First-principles data

According to r2SCAN+rVV10, the band of the symmetric C-H stretch of CH3 bonded to Si (one mode per cell) at the reacting site after the step SiH3CH3(g) → SiH2CH3* + H* (at two bonded surface atoms (bare Si and bare Si)) on otherwise hydrogen-covered silicon (110) face (simulation cell of 1.3 nm²) (remark: not checked against measurements; this method's intensities are noisy on Si and Ge, and weak ones by twofold or more; the product may have lower forms) has an IR band intensity per simulation cell (electric field along the surface normal) of 2.5 km/mol.
At the r2SCAN+rVV10 level, the band of the rock of CH3 bonded to Si (the 2nd highest in wavenumber of 4 such; one mode per cell) at the reacting site after the step O-H* + SiMe3Cl → O-SiMe2Cl* + CH4 on α-cristobalite SiO2(101) slab bearing 4.9 single silanols (≡Si-OH) per square nanometer of surface (simulation cell of 1.6 nm²) (remark: not checked against measurements; the product may have lower forms) shows an IR band intensity per simulation cell (electric field along the surface normal) of 3.0 km/mol.